Relaxed structures from a DFT study of Au on Pt's site at the 1/2⟨110⟩ edge dislocation in Pt (Fm-3m)

They can include metastable forms and reference structures, such as a clean host or a free molecule. Learned potentials proposed many of the starting structures, and made any amorphous part.

The defect in the dipole's cell (AuPt743), relaxed in PBEsol with the first 502 atoms held:
744
Lattice="43.3988 0 0 0.072 27.0599 2.4003 0 0 9.6012" pbc="T T T"
Pt 17.412 1.173 0.75
Pt 43.316 1.232 0.742
Pt 14.518 1.335 0.722
Pt 2.809 1.381 0.715
Pt 5.726 1.518 0.681
Pt 11.602 1.488 0.688
Pt 8.665 1.58 0.66
Pt 23.445 7.534 0.747
Pt 37.28 7.6 0.739
Pt 20.682 7.667 0.737
Pt 40.041 7.738 0.734
Pt 17.937 7.819 0.743
Pt 42.781 7.883 0.747
Pt 26.065 0.703 0.82
Pt 23.182 0.847 0.796
Pt 20.296 1.009 0.775
Pt 40.439 1.08 0.767
Pt 26.212 7.436 0.76
Pt 28.977 7.391 0.767
Pt 31.743 7.41 0.764
Pt 34.511 7.485 0.752
Pt 2.082 8.025 0.79
Pt 15.229 7.973 0.779
Pt 12.57 8.113 0.848
Pt 4.732 8.146 0.865
Pt 9.952 8.165 0.94
Pt 7.347 8.165 0.953
Pt 4.16 3.632 1.438
Pt 13.181 3.594 1.448
Pt 7.147 3.736 1.368
Pt 10.206 3.72 1.379
Pt 38.896 3.206 1.547
Pt 18.976 3.287 1.53
Pt 16.093 3.446 1.497
Pt 41.762 3.354 1.523
Pt 1.244 3.5 1.489
Pt 27.537 2.889 1.6
Pt 30.361 2.869 1.604
Pt 33.193 2.94 1.588
Pt 24.699 2.99 1.579
Pt 21.845 3.13 1.555
Pt 36.039 3.062 1.568
Pt 24.885 9.754 1.558
Pt 22.155 9.873 1.556
Pt 19.439 10.027 1.564
Pt 41.279 10.098 1.567
Pt 16.738 10.197 1.588
Pt 0.58 10.257 1.594
Pt 3.273 10.402 1.622
Pt 14.047 10.358 1.616
Pt 5.969 10.489 1.647
Pt 11.354 10.469 1.641
Pt 19.589 16.937 1.589
Pt 16.879 17.1 1.604
Pt 14.154 17.236 1.605
Pt 3.203 17.269 1.608
Pt 5.941 17.346 1.603
Pt 11.42 17.329 1.602
Pt 8.681 17.368 1.6
Pt 8.66 10.507 1.666
Pt 8.688 5.866 1.974
Pt 5.533 5.843 2.118
Pt 2.531 5.758 2.249
Pt 11.842 5.82 2.151
Pt 20.533 5.422 2.327
Pt 37.377 5.354 2.34
Pt 40.203 5.492 2.32
Pt 17.694 5.571 2.301
Pt 43.044 5.632 2.295
Pt 14.817 5.712 2.26
Pt 4.418 26.31 2.348
Pt 28.963 5.125 2.381
Pt 31.757 5.147 2.376
Pt 26.166 5.177 2.37
Pt 34.561 5.232 2.36
Pt 23.356 5.284 2.35
Pt 23.561 12.097 2.366
Pt 20.851 12.245 2.371
Pt 18.147 12.415 2.383
Pt 42.578 12.48 2.388
Pt 1.885 12.632 2.4
Pt 15.444 12.582 2.395
Pt 4.597 12.744 2.408
Pt 12.735 12.714 2.404
Pt 7.311 12.796 2.412
Pt 10.022 12.786 2.411
Pt 21.097 19.15 2.407
Pt 18.365 19.305 2.425
Pt 15.608 19.448 2.42
Pt 1.774 19.486 2.419
Pt 4.543 19.587 2.405
Pt 7.31 19.64 2.396
Pt 10.076 19.632 2.397
Pt 12.842 19.562 2.407
Pt 21.693 25.793 2.423
Pt 18.806 25.957 2.397
Pt 42.058 26.018 2.387
Pt 15.921 26.121 2.374
Pt 1.537 26.17 2.368
Pt 13.036 26.275 2.353
Pt 1.36 1.307 3.129
Pt 15.967 1.255 3.136
Pt 13.063 1.415 3.107
Pt 4.264 1.453 3.1
Pt 10.136 1.548 3.07
Pt 7.193 1.566 3.065
Pt 35.895 7.538 3.145
Pt 22.062 7.597 3.141
Pt 19.306 7.742 3.137
Pt 38.662 7.667 3.135
Pt 41.415 7.81 3.138
Pt 24.624 0.771 3.207
Pt 21.739 0.927 3.186
Pt 18.854 1.091 3.163
Pt 41.877 1.156 3.155
Pt 27.594 7.406 3.165
Pt 30.36 7.392 3.167
Pt 33.126 7.441 3.159
Pt 24.828 7.48 3.154
Pt 16.577 7.897 3.157
Pt 0.738 7.955 3.165
Pt 13.893 8.047 3.209
Pt 3.413 8.092 3.224
Pt 22.232 14.465 3.167
Pt 19.528 14.634 3.18
Pt 16.824 14.803 3.191
Pt 0.512 14.858 3.198
Pt 14.113 14.948 3.196
Pt 3.228 14.984 3.2
Pt 11.395 15.045 3.199
Pt 5.949 15.063 3.201
Pt 8.673 15.086 3.201
Pt 17.132 21.625 3.233
Pt 3.105 21.793 3.205
Pt 14.31 21.76 3.21
Pt 5.91 21.883 3.187
Pt 8.705 21.911 3.182
Pt 11.502 21.864 3.191
Pt 6.042 8.174 3.312
Pt 11.258 8.158 3.294
Pt 19.969 21.476 3.258
Pt 8.649 8.152 3.365
Pt 5.642 3.694 3.805
Pt 8.679 3.743 3.753
Pt 11.704 3.664 3.817
Pt 20.412 3.208 3.944
Pt 40.328 3.28 3.936
Pt 17.537 3.367 3.915
Pt 43.2 3.428 3.908
Pt 14.642 3.522 3.876
Pt 2.696 3.568 3.866
Pt 26.121 2.932 3.99
Pt 28.95 2.867 4.005
Pt 31.775 2.895 3.998
Pt 34.614 2.997 3.978
Pt 23.274 3.057 3.967
Pt 37.467 3.132 3.958
Pt 26.252 9.711 3.96
Pt 23.519 9.808 3.956
Pt 20.795 9.947 3.958
Pt 39.924 10.019 3.959
Pt 18.087 10.111 3.975
Pt 42.631 10.178 3.98
Pt 1.927 10.334 4.009
Pt 15.392 10.281 4.002
Pt 12.701 10.422 4.028
Pt 4.62 10.455 4.034
Pt 20.938 16.852 3.976
Pt 18.236 17.021 3.999
Pt 1.836 17.214 4.011
Pt 15.518 17.173 4.006
Pt 4.572 17.314 4.006
Pt 12.788 17.289 4.004
Pt 7.311 17.365 4.002
Pt 10.051 17.356 4.001
Pt 18.685 23.761 4.029
Pt 15.818 23.917 4.005
Pt 1.624 23.961 3.997
Pt 4.471 24.086 3.977
Pt 12.964 24.055 3.982
Pt 7.304 24.162 3.959
Pt 10.127 24.151 3.961
Pt 7.317 10.505 4.061
Pt 10.005 10.495 4.056
Pt 21.567 23.601 4.061
Pt 7.119 5.864 4.41
Pt 10.266 5.852 4.442
Pt 4.008 5.808 4.603
Pt 13.348 5.773 4.622
Pt 21.946 5.351 4.739
Pt 38.789 5.422 4.731
Pt 19.116 5.496 4.715
Pt 16.263 5.643 4.684
Pt 41.62 5.563 4.709
Pt 1.079 5.698 4.677
Pt 11.596 26.341 4.74
Pt 5.856 26.368 4.736
Pt 8.725 26.417 4.723
Pt 27.565 5.142 4.778
Pt 30.359 5.126 4.781
Pt 24.762 5.225 4.761
Pt 33.158 5.183 4.77
Pt 35.968 5.289 4.751
Pt 22.205 12.166 4.768
Pt 19.498 12.329 4.777
Pt 16.796 12.501 4.79
Pt 0.532 12.559 4.795
Pt 3.24 12.694 4.805
Pt 14.09 12.654 4.8
Pt 5.954 12.777 4.811
Pt 8.666 12.799 4.812
Pt 11.379 12.758 4.808
Pt 19.736 19.228 4.82
Pt 16.989 19.379 4.824
Pt 3.159 19.541 4.813
Pt 14.225 19.51 4.814
Pt 5.927 19.62 4.8
Pt 8.693 19.644 4.795
Pt 11.458 19.604 4.801
Pt 23.141 25.712 4.838
Pt 20.248 25.875 4.81
Pt 17.364 26.039 4.785
Pt 0.098 26.094 4.778
Pt 2.978 26.243 4.759
Pt 14.478 26.2 4.764
Pt 43.316 1.232 5.543
Pt 14.518 1.335 5.522
Pt 2.809 1.381 5.516
Pt 5.725 1.518 5.482
Pt 11.602 1.488 5.488
Pt 8.665 1.58 5.461
Pt 23.445 7.534 5.547
Pt 37.28 7.6 5.54
Pt 20.682 7.667 5.538
Pt 40.041 7.738 5.535
Pt 17.937 7.819 5.544
Pt 42.781 7.883 5.548
Pt 26.065 0.703 5.62
Pt 23.182 0.847 5.596
Pt 20.296 1.009 5.575
Pt 40.439 1.08 5.568
Pt 17.412 1.173 5.55
Pt 26.212 7.436 5.561
Pt 28.977 7.391 5.568
Pt 31.743 7.41 5.564
Pt 34.511 7.485 5.552
Pt 2.082 8.025 5.591
Pt 15.229 7.973 5.579
Pt 12.57 8.113 5.649
Pt 20.88 14.547 5.573
Pt 18.177 14.72 5.586
Pt 1.869 14.926 5.6
Pt 15.47 14.881 5.594
Pt 4.588 15.03 5.601
Pt 12.755 15.003 5.598
Pt 7.311 15.082 5.602
Pt 10.034 15.073 5.6
Pt 18.548 21.551 5.645
Pt 1.698 21.734 5.615
Pt 15.719 21.695 5.622
Pt 4.509 21.844 5.595
Pt 12.904 21.818 5.6
Pt 7.308 21.906 5.583
Pt 10.102 21.896 5.585
Pt 4.732 8.146 5.665
Pt 9.952 8.165 5.741
Pt 21.398 21.403 5.675
Pt 7.347 8.165 5.753
Pt 4.16 3.632 6.238
Pt 13.181 3.594 6.249
Pt 7.147 3.735 6.168
Pt 10.206 3.72 6.18
Pt 38.896 3.205 6.348
Pt 18.976 3.287 6.331
Pt 16.093 3.446 6.298
Pt 41.762 3.354 6.324
Pt 1.244 3.5 6.29
Pt 27.537 2.889 6.4
Pt 30.361 2.869 6.405
Pt 33.193 2.94 6.389
Pt 24.699 2.99 6.379
Pt 21.845 3.13 6.356
Pt 36.039 3.062 6.368
Pt 24.885 9.754 6.358
Pt 22.155 9.873 6.356
Pt 19.439 10.027 6.365
Pt 41.279 10.098 6.368
Pt 16.738 10.197 6.388
Pt 0.58 10.257 6.395
Pt 3.273 10.402 6.422
Pt 14.048 10.358 6.416
Pt 5.969 10.489 6.448
Pt 11.354 10.469 6.441
Pt 19.589 16.937 6.389
Pt 16.879 17.1 6.404
Pt 14.154 17.236 6.406
Pt 3.203 17.269 6.409
Pt 5.941 17.346 6.404
Pt 11.42 17.329 6.403
Pt 8.681 17.368 6.401
Pt 20.124 23.681 6.444
Pt 17.25 23.84 6.417
Pt 0.196 23.89 6.408
Pt 3.049 24.027 6.387
Pt 14.389 23.989 6.393
Pt 5.89 24.133 6.367
Pt 11.543 24.111 6.371
Pt 8.715 24.169 6.358
Pt 8.66 10.507 6.466
Pt 8.688 5.866 6.775
Pt 5.533 5.843 6.918
Pt 2.531 5.758 7.05
Pt 11.842 5.82 6.951
Pt 20.533 5.422 7.128
Pt 37.377 5.354 7.141
Pt 40.203 5.492 7.121
Pt 17.694 5.571 7.102
Pt 43.044 5.632 7.095
Pt 14.817 5.712 7.061
Pt 4.418 26.31 7.148
Pt 7.292 26.408 7.126
Pt 10.159 26.393 7.129
Pt 28.963 5.125 7.181
Pt 31.757 5.147 7.177
Pt 26.166 5.177 7.171
Pt 34.561 5.232 7.161
Pt 23.356 5.284 7.151
Pt 23.561 12.097 7.166
Pt 20.851 12.245 7.172
Pt 18.147 12.415 7.183
Pt 42.578 12.48 7.188
Pt 1.885 12.632 7.2
Pt 15.444 12.582 7.196
Pt 4.597 12.744 7.208
Pt 12.735 12.714 7.205
Pt 7.311 12.796 7.213
Pt 10.022 12.786 7.211
Pt 21.097 19.15 7.208
Pt 18.365 19.305 7.225
Pt 15.608 19.448 7.22
Pt 1.774 19.486 7.22
Pt 4.543 19.587 7.206
Pt 7.31 19.64 7.197
Pt 10.076 19.632 7.197
Pt 12.842 19.562 7.208
Pt 21.693 25.793 7.224
Pt 18.806 25.957 7.197
Pt 42.058 26.018 7.188
Pt 15.921 26.121 7.175
Pt 1.537 26.17 7.169
Pt 13.036 26.275 7.153
Pt 1.36 1.307 7.93
Pt 15.967 1.255 7.937
Pt 13.063 1.415 7.907
Pt 4.264 1.453 7.901
Pt 10.136 1.548 7.87
Pt 7.193 1.566 7.866
Pt 35.895 7.538 7.946
Pt 22.062 7.597 7.942
Pt 19.306 7.742 7.938
Pt 38.662 7.667 7.936
Pt 41.415 7.81 7.938
Pt 24.624 0.771 8.008
Pt 21.739 0.927 7.986
Pt 18.854 1.091 7.963
Pt 41.877 1.156 7.956
Pt 27.594 7.406 7.965
Pt 30.36 7.392 7.967
Pt 33.126 7.441 7.959
Pt 24.828 7.48 7.954
Pt 16.577 7.897 7.957
Pt 0.738 7.955 7.966
Pt 13.893 8.047 8.01
Pt 3.413 8.092 8.025
Pt 22.232 14.465 7.968
Pt 19.528 14.634 7.98
Pt 16.824 14.803 7.991
Pt 0.512 14.858 7.998
Pt 14.113 14.948 7.997
Pt 3.228 14.984 8.001
Pt 11.395 15.045 7.999
Pt 5.949 15.063 8.002
Pt 8.673 15.086 8.002
Pt 17.132 21.625 8.033
Pt 3.105 21.793 8.005
Pt 14.31 21.76 8.011
Pt 5.91 21.883 7.988
Pt 8.705 21.911 7.982
Pt 11.502 21.864 7.991
Pt 6.042 8.174 8.112
Pt 11.258 8.158 8.095
Pt 19.969 21.476 8.059
Pt 8.649 8.152 8.166
Pt 5.642 3.694 8.605
Pt 8.679 3.743 8.554
Pt 11.704 3.664 8.617
Pt 20.412 3.208 8.744
Pt 40.328 3.28 8.737
Pt 17.537 3.367 8.716
Pt 43.2 3.428 8.709
Pt 14.642 3.523 8.676
Pt 2.696 3.568 8.667
Pt 26.121 2.932 8.791
Pt 28.95 2.867 8.806
Pt 31.775 2.895 8.799
Pt 34.614 2.997 8.779
Pt 23.274 3.057 8.768
Pt 37.467 3.132 8.758
Pt 26.252 9.711 8.76
Pt 23.519 9.808 8.757
Pt 20.795 9.947 8.759
Pt 39.924 10.019 8.759
Pt 18.087 10.111 8.775
Pt 42.631 10.178 8.78
Pt 1.927 10.334 8.809
Pt 15.392 10.281 8.803
Pt 12.701 10.422 8.828
Pt 4.62 10.455 8.834
Pt 20.938 16.852 8.777
Pt 18.236 17.021 8.799
Pt 1.836 17.214 8.811
Pt 15.518 17.173 8.807
Pt 4.572 17.314 8.806
Pt 12.788 17.289 8.805
Pt 7.311 17.365 8.802
Pt 10.051 17.356 8.802
Pt 18.685 23.761 8.83
Pt 15.818 23.917 8.805
Pt 1.624 23.961 8.798
Pt 4.471 24.086 8.777
Pt 12.964 24.055 8.782
Pt 7.304 24.162 8.76
Pt 10.127 24.151 8.762
Pt 7.317 10.505 8.862
Pt 10.005 10.495 8.857
Pt 21.567 23.601 8.862
Pt 7.119 5.864 9.211
Pt 10.266 5.852 9.242
Pt 4.008 5.808 9.403
Pt 13.348 5.773 9.423
Pt 21.946 5.351 9.539
Pt 38.789 5.422 9.531
Pt 19.116 5.496 9.516
Pt 16.263 5.643 9.485
Pt 41.62 5.563 9.51
Pt 1.079 5.698 9.477
Pt 11.596 26.341 9.541
Pt 5.856 26.368 9.536
Pt 8.725 26.417 9.523
Pt 27.565 5.142 9.578
Pt 30.359 5.126 9.581
Pt 24.762 5.225 9.562
Pt 33.158 5.183 9.57
Pt 35.968 5.289 9.551
Pt 22.205 12.166 9.569
Pt 19.498 12.329 9.577
Pt 16.796 12.501 9.59
Pt 0.532 12.559 9.595
Pt 3.24 12.694 9.605
Pt 14.09 12.654 9.601
Pt 5.954 12.777 9.611
Pt 8.666 12.799 9.613
Pt 11.379 12.758 9.609
Pt 19.736 19.228 9.62
Pt 16.989 19.379 9.625
Pt 3.159 19.541 9.613
Pt 14.225 19.51 9.614
Pt 5.927 19.62 9.6
Pt 8.693 19.644 9.596
Pt 11.458 19.604 9.602
Pt 23.141 25.712 9.638
Pt 20.248 25.875 9.61
Pt 17.364 26.039 9.586
Pt 0.098 26.094 9.578
Pt 2.978 26.243 9.559
Pt 14.478 26.2 9.565
Pt 20.88 14.547 10.374
Pt 18.177 14.72 10.386
Pt 1.869 14.926 10.4
Pt 15.47 14.881 10.395
Pt 4.588 15.03 10.401
Pt 12.755 15.003 10.398
Pt 7.311 15.082 10.402
Pt 10.034 15.073 10.401
Pt 18.548 21.551 10.445
Pt 1.698 21.734 10.415
Pt 15.719 21.695 10.422
Pt 4.509 21.844 10.396
Pt 12.904 21.818 10.4
Pt 7.308 21.906 10.383
Pt 10.102 21.896 10.385
Pt 21.398 21.403 10.475
Pt 20.124 23.681 11.244
Pt 17.25 23.84 11.217
Pt 0.196 23.89 11.208
Pt 3.049 24.027 11.188
Pt 14.389 23.989 11.194
Pt 5.89 24.133 11.167
Pt 11.543 24.111 11.171
Pt 8.715 24.169 11.158
Pt 7.292 26.408 11.927
Pt 10.159 26.393 11.93
Pt 28.933 0.622 0.838
Pt 31.804 0.66 0.828
Pt 34.685 0.781 0.807
Pt 37.564 0.927 0.789
Pt 27.671 16.544 1.504
Pt 30.363 16.534 1.496
Pt 24.975 16.621 1.533
Pt 33.058 16.567 1.534
Pt 27.621 9.682 1.561
Pt 30.36 9.668 1.562
Pt 33.099 9.714 1.558
Pt 35.836 9.81 1.554
Pt 38.565 9.944 1.554
Pt 35.749 16.687 1.555
Pt 22.284 16.767 1.561
Pt 38.445 16.841 1.583
Pt 41.151 17.002 1.605
Pt 0.472 17.149 1.612
Pt 29.034 18.884 2.189
Pt 26.421 18.883 2.269
Pt 31.639 18.855 2.263
Pt 34.279 18.935 2.349
Pt 26.279 11.996 2.363
Pt 29.001 11.951 2.361
Pt 31.723 11.967 2.362
Pt 34.446 12.039 2.364
Pt 37.163 12.164 2.366
Pt 39.872 12.318 2.374
Pt 23.783 18.999 2.355
Pt 36.944 19.065 2.4
Pt 39.66 19.212 2.429
Pt 42.409 19.356 2.43
Pt 36.306 25.717 2.442
Pt 39.185 25.865 2.413
Pt 27.515 25.495 2.49
Pt 30.456 25.472 2.494
Pt 24.594 25.632 2.453
Pt 33.395 25.576 2.466
Pt 30.365 14.239 3.149
Pt 27.653 14.254 3.15
Pt 27.5 0.649 3.232
Pt 30.367 0.626 3.236
Pt 33.244 0.715 3.216
Pt 36.125 0.852 3.199
Pt 39.003 1.004 3.179
Pt 24.94 14.33 3.157
Pt 33.078 14.277 3.162
Pt 35.789 14.39 3.165
Pt 38.496 14.54 3.175
Pt 41.202 14.702 3.189
Pt 40.861 21.53 3.249
Pt 0.289 21.67 3.226
Pt 22.842 21.333 3.297
Pt 35.126 21.272 3.336
Pt 38.016 21.39 3.279
Pt 25.806 21.221 3.397
Pt 32.112 21.194 3.46
Pt 28.95 21.171 3.572
Pt 29.016 16.531 3.894
Pt 31.708 16.54 3.915
Pt 26.322 16.573 3.92
Pt 34.404 16.62 3.944
Pt 23.628 16.688 3.946
Pt 28.99 9.667 3.962
Pt 31.729 9.684 3.96
Pt 34.469 9.755 3.955
Pt 37.202 9.872 3.952
Pt 37.098 16.761 3.97
Pt 39.796 16.922 3.996
Pt 42.509 17.078 4.01
Pt 39.299 23.667 4.048
Pt 42.165 23.816 4.019
Pt 33.498 23.398 4.132
Pt 24.476 23.451 4.108
Pt 36.42 23.524 4.091
Pt 27.443 23.322 4.176
Pt 30.495 23.304 4.187
Pt 27.724 18.871 4.62
Pt 30.326 18.872 4.602
Pt 25.105 18.931 4.715
Pt 32.951 18.884 4.688
Pt 24.919 12.04 4.764
Pt 27.639 11.966 4.761
Pt 30.362 11.951 4.761
Pt 33.085 11.995 4.764
Pt 35.805 12.095 4.765
Pt 38.519 12.238 4.768
Pt 41.226 12.399 4.781
Pt 35.608 18.994 4.77
Pt 22.446 19.074 4.786
Pt 38.298 19.138 4.82
Pt 41.032 19.285 4.832
Pt 0.391 19.424 4.826
Pt 37.748 25.791 4.83
Pt 40.622 25.941 4.801
Pt 28.986 25.461 4.899
Pt 31.93 25.514 4.879
Pt 26.053 25.557 4.871
Pt 34.853 25.643 4.854
Pt 29.008 14.238 5.548
Pt 28.934 0.622 5.639
Pt 31.805 0.661 5.628
Pt 34.684 0.781 5.607
Pt 37.564 0.926 5.59
Pt 26.296 14.284 5.553
Pt 31.72 14.253 5.555
Pt 34.435 14.328 5.563
Pt 23.585 14.391 5.562
Pt 37.145 14.459 5.569
Pt 39.85 14.62 5.582
Pt 42.556 14.782 5.595
Pt 42.276 21.601 5.638
Pt 24.309 21.271 5.733
Pt 36.576 21.325 5.704
Pt 39.441 21.46 5.664
Pt 33.631 21.223 5.784
Pt 27.38 21.189 5.906
Pt 30.52 21.179 5.939
Pt 27.671 16.544 6.306
Pt 30.359 16.53 6.301
Pt 24.974 16.621 6.334
Pt 33.054 16.573 6.331
Pt 27.621 9.683 6.362
Pt 30.36 9.667 6.361
Pt 33.1 9.714 6.358
Pt 35.836 9.807 6.353
Pt 38.565 9.943 6.354
Pt 35.751 16.681 6.358
Pt 22.283 16.766 6.361
Pt 38.445 16.841 6.385
Pt 41.151 17.002 6.405
Pt 0.471 17.15 6.412
Pt 40.733 23.741 6.433
Pt 25.951 23.381 6.54
Pt 32.004 23.352 6.549
Pt 23.017 23.523 6.482
Pt 34.958 23.453 6.51
Pt 37.858 23.592 6.467
Pt 28.968 23.299 6.604
Pt 29.029 18.885 6.99
Pt 31.634 18.871 7.022
Pt 26.419 18.883 7.068
Pt 34.272 18.925 7.113
Pt 29 11.948 7.161
Pt 26.278 11.996 7.163
Pt 31.723 11.964 7.163
Pt 34.446 12.037 7.164
Pt 37.165 12.157 7.165
Pt 39.873 12.317 7.174
Pt 23.782 18.999 7.155
Pt 36.939 19.064 7.201
Pt 39.659 19.211 7.228
Pt 42.408 19.356 7.231
Pt 36.3 25.713 7.241
Pt 39.184 25.865 7.215
Pt 27.518 25.495 7.29
Pt 30.459 25.473 7.298
Pt 24.595 25.632 7.253
Pt 33.394 25.574 7.266
Pt 30.36 14.228 7.948
Pt 30.368 0.627 8.037
Pt 27.499 0.65 8.032
Pt 33.245 0.717 8.018
Pt 36.125 0.853 7.998
Pt 39.002 1.003 7.979
Pt 24.94 14.329 7.958
Pt 27.651 14.252 7.95
Pt 33.077 14.28 7.957
Pt 35.795 14.376 7.962
Pt 38.498 14.537 7.976
Pt 41.202 14.702 7.989
Pt 0.289 21.67 8.027
Pt 22.842 21.333 8.097
Pt 35.104 21.26 8.137
Pt 38.011 21.388 8.081
Pt 40.86 21.53 8.05
Pt 25.81 21.222 8.198
Pt 32.061 21.225 8.245
Pt 28.969 21.173 8.381
Pt 29.017 16.528 8.695
Pt 31.706 16.533 8.711
Pt 26.322 16.571 8.72
Pt 34.406 16.608 8.741
Pt 23.628 16.688 8.747
Pt 28.99 9.666 8.763
Pt 31.73 9.683 8.761
Pt 34.468 9.755 8.757
Pt 37.202 9.871 8.754
Pt 37.097 16.757 8.77
Pt 39.797 16.921 8.796
Pt 42.509 17.078 8.811
Pt 39.296 23.665 8.847
Pt 42.165 23.816 8.82
Pt 33.491 23.396 8.933
Pt 24.476 23.451 8.908
Pt 36.41 23.518 8.884
Pt 27.446 23.321 8.976
Pt 30.489 23.315 9.005
Pt 27.721 18.871 9.421
Pt 30.318 18.869 9.397
Pt 25.108 18.931 9.516
Au 32.952 18.914 9.488
Pt 30.362 11.95 9.563
Pt 24.919 12.04 9.565
Pt 27.64 11.965 9.562
Pt 33.085 11.997 9.564
Pt 35.805 12.093 9.566
Pt 38.518 12.238 9.57
Pt 41.226 12.399 9.582
Pt 35.615 18.986 9.574
Pt 22.449 19.074 9.586
Pt 38.302 19.136 9.62
Pt 41.03 19.285 9.632
Pt 0.389 19.424 9.627
Pt 37.743 25.787 9.627
Pt 40.621 25.94 9.6
Pt 28.983 25.464 9.703
Pt 31.932 25.516 9.683
Pt 26.052 25.557 9.671
Pt 34.851 25.644 9.652
Pt 29.009 14.238 10.349
Pt 26.297 14.283 10.354
Pt 31.721 14.253 10.354
Pt 34.434 14.327 10.362
Pt 23.585 14.391 10.363
Pt 37.143 14.46 10.37
Pt 39.849 14.62 10.383
Pt 42.556 14.782 10.395
Pt 42.275 21.601 10.438
Pt 24.307 21.27 10.531
Pt 36.571 21.324 10.5
Pt 39.439 21.459 10.464
Pt 33.639 21.26 10.606
Pt 27.374 21.188 10.702
Pt 30.539 21.169 10.756
Pt 40.732 23.741 11.232
Pt 25.949 23.38 11.339
Pt 23.017 23.523 11.283
Pt 34.975 23.472 11.315
Pt 37.861 23.592 11.265
Pt 28.965 23.294 11.405
Pt 32.002 23.348 11.367
